First-principles data

Q: What does PET-OMat-S (machine-learned potential) give for InNbTi2(001) (Cmcm) (4.7 Å film) (remark: doubtful: the cells may differ in a second way, such as a distortion that only some of them made, so their differences needn't come from the stated change)?
A: The E_surf is 1.5 J m-2.

Task: estimate the HSE06 result for Ga6Ni2Co(10-10) (P-3m1) (13.8 Å film) (remark: doubtful: it includes the strain energy of another functional's geometry).
Answer: E_surf 1.5 J m-2

Task: estimate the GGA-PBEsol result for Al4CuRu4Nb(010) (Amm2) (4.2 Å film).
Answer: E_surf 2.4 J m-2

Q: What does SevenNet-l3i5 (machine-learned potential) give for Sn2CdPb2S5(11-20) (R-3m) (6.1 Å film)?
A: The E_surf is 0.3 J m-2.